Computed values

Within HSE06, tetragonal Ti3Zn2Sn (space group P4/mmm, No. 123) is found to have a bulk modulus of 113 GPa.
monoclinic BaSr7Pb16 (space group Pm, No. 6) was studied in PET-OMat-S (machine-learned potential), where its bulk modulus equals 27 GPa.
Within MACE-MPA-0 (machine-learned potential), BaZn2Ni (space group R-3m) is found to have a bulk modulus of 47 GPa.
Ta2Ti2Ir3Rh (space group Fmmm) was studied in MACE-MPA-0 (machine-learned potential), where its bulk modulus equals 221 GPa.